When a surface O atom (bonded to H and Si, and to Hf of the adsorbate; 0.2 Å below the adsorbate-free surface's top heavy atom) beside the adsorbed product of the step O-Hf(MeCp)2(OMe)* + O3 → O-Hf(MeCp)(OMe)(MeCpO3)* (earlier: Hf(MeCp)2Me(OMe) binds at O-H and loses Me as CH4) on (101) surface of α-cristobalite SiO2 with a single-silanol density of 4.9 nm⁻² (adsorption density 0.61 nm⁻²) is calculated with r2SCAN ΔSCF on r2SCAN+rVV10 geometries (remark: its lab check passed, but had no case like this; the product may have lower forms), the E_B(O 1s) (adsorbate-free surface E_vac = 0, calibrated to one experimental line) is 538.98 eV, the O 1s relative binding energy (substrate line set to zero) is 1.00 eV, the O 1s initial-state shift vs. the substrate line is 0.96 eV and the final-state component of the O 1s CLS (referenced to the substrate line) is 0.04 eV.